compound, case, theory, remark, Hf 4f7/2 BE shift from the substrate signal [eV]
monoclinic HfO₂(1̄11) fluorinated to 18.3 F atoms/nm², "surface Hf atom (bonded to 4 F and O, and to 2 N of the adsorbate; 0.1 Å below the adsorbate-free surface's top heavy atom) beside intact adsorbed SiH(NMe2)3, coverage 0.76 per nm²", HSE06 ΔSCF on r²SCAN+rVV10 geometries, "its lab check passed, but had no case like this; the surface is metastable, as it has a lower form; a bond of the surface opens; less sure for a transition metal in a compound", 1.11